Computed values

GaN, Ga vacancy, charge -2, spin 1/2, about Cs symmetry, nucleus: Ga with 4 N at 1.95 to 1.96 Å, 3.49 Å from the atom with the most spin by HSE (remark: the isotropic part lacks core polarization) => A_iso(⁶⁹Ga) -7.35 MHz, axial hyperfine coupling constant b of ⁶⁹Ga (with A∥ = a + 2b) 0.46 MHz